| crystal | case | functional | remark | result |
|---|---|---|---|---|
| vacuum-separated HfO2 (100) slab containing 6 cation planes and constructed from the antipolar orthorhombic structure (space group Pbca) | reference cell for hkl: 10.0 × 5.2 × 5.0 Å, adsorbate loading per face: 1 NH3 per 26 Å² | r2SCAN+rVV10 | not checked against measurements | mean cation Bader charge in cation layer 1 (counted from the surface, mean of both faces) 2.58 e; mean cation Bader charge in cation layer 2 (counted from the surface, mean of both faces) 2.65 e; mean cation Bader charge in cation layer 3 (counted from the surface, mean of both faces) 2.66 e |
| t-Hf0.5Zr0.5O2 (001) slab in vacuum (P42/nmc, 7 cation layers) | indexed with a = 3.6 Å, b = 3.6 Å, c = 5.2 Å, alternating Hf/Zr layers, no adsorbates | r2SCAN+rVV10 | not checked against measurements | mean cation Bader charge in cation layer 1 (counted from the surface, mean of both faces) 2.60 e; mean cation Bader charge in cation layer 2 (counted from the surface, mean of both faces) 2.66 e; mean cation Bader charge in cation layer 3 (counted from the surface, mean of both faces) 2.67 e; mean cation Bader charge in cation layer 4 (counted from the surface, mean of both faces) 2.67 e |